Computed values

MACE-MPA-0 (machine-learned potential) predicts that AgAlScZn (F-43m) (at the lattice parameters of ScCuZnAl) has a B<sub>0</sub> of 145 GPa.